Simulation summary

interstitial H near the interface of amorphous Al2O3 on amorphous InGaZnO4, 0.4 Å into the amorphous InGaZnO4 from interface 2, bonded to 1 O at charge +1, bonded to 1 In at charge -1 / HISS (remark: one site in one model; one charge is only metastable; the glass itself may hold the carrier; its depth differs with its charge; the same calculation in HSE06 missed its lab check) / transition level above valence band of amorphous InGaZnO4 (+1/-1): 4.13 eV
CH3CH2O adsorbed on W(110) / rev-vdW-DF2 (remark: this method missed its lab check) / formation energy (against CH4(g), H2O(g) and H2(g)): -0.09 eV
amorphous Si3N4 with 4.3 NH2 and 4.3 NH per nm², reaction hexyne → C6H10* (in which the surface's Si-N bond parts; hexyne = 3-hexyne), 1.16 nm² cell, gas at 10 Pa / transition-state theory on HSE06-D3(BJ)//r2SCAN+rVV10 (remark: r2SCAN+rVV10 missed its lab check on sticking probabilities; its edge-sharing tetrahedra may be unusually reactive; one patch of a glass that a learned potential made; the adsorbed and transition states count from slightly different forms of the surface; the reference surface relaxed to a lower form; the slab has a lower form; the surface rearranged as it relaxed; with estimated vibrations) / log10 of the rate constant of the reaction from the adsorbed state in s⁻¹ (250 °C): -8.4
reaction TaCp(CO)4(g) + Si2Cl6(g) + 11/2 H2(g) → TaSi2(s) + 5/2 C2H4(g) + 4 CO(g) + 6 HCl(g) / RPBE//rev-vdW-DF2 (remark: this method missed its lab check, putting depositions too far uphill) / electronic reaction energy: 5.59 eV / reaction free energy with each gas at 1 bar (200 °C): 1.78 eV / reaction free energy with each gas at 1 bar (300 °C): 0.96 eV / reaction free energy with each gas at 1 bar (400 °C): 0.17 eV
a-InGaZnO (In:Ga:Zn = 3:1:1), O atom (neighbours Ga at 1.87 Å (which has 5 O), In at 2.18 Å (5 O), In at 2.25 Å (6 O), In at 2.30 Å (5 O)), quenched structure 3, no defects / HSE06 ΔSCF on r2SCAN geometries (remark: not checked against measurements; a learned potential made the glass) / core-level O 1s binding-energy shift (relative to its element's mean in the defect-free film): 0.38 eV
isolated system of one neutral selenium atom and one neutral tantalum atom, lowest-energy state found, classical scattering from the repulsive branch, as a function of c.m. collision energy / scalar-relativistic LDA (remark: not checked against measurements) / momentum-transfer cross section (at 100 eV): 4.71 Å² / momentum-transfer cross section (at 300 eV): 3.03 Å² / momentum-transfer cross section (at 1000 eV): 1.71 Å² / momentum-transfer cross section (at 3000 eV): 0.959 Å²
polar orthorhombic (Pca21) HfO2 with Y on 6.25% of the cation sites, Gd on 6.25% of the cation sites and compensating vacancies on 3.12% of the O sites, stress-free, one quasi-random Hf28Y2Gd2O62 cell / r2SCAN+rVV10 (remark: not checked against measurements) / Hill bulk modulus: 212 GPa / Hill shear modulus: 95 GPa
HfO2 in Pca21, vacancy of O, on the O site with 4 Hf neighbours at a mean 2.18 Å, net spin 0 μB at charge +2 and 1 μB at charge +1, in a metastable form at charge +1 / HSE06 + one-dimensional multiphonon theory (remark: from an extrapolated curve; other routes probably dominate; near or past the s-wave limit, so it only shows fast capture; such values missed their lab check badly, and real capture can be far faster) / direct multiphonon capture cross-section at 300 K (electron capture at charge +2): 4.5e-15 cm² / direct multiphonon capture cross-section at 150 K (electron capture at charge +2): 2.2e-15 cm² / direct multiphonon capture cross-section at 450 K (electron capture at charge +2): 7.6e-15 cm² / direct multiphonon capture coefficient at 300 K (electron capture at charge +2): 3.8e-08 cm³/s / activation energy of the capture cross-section near 300 K (electron capture at charge +2): 0.03 eV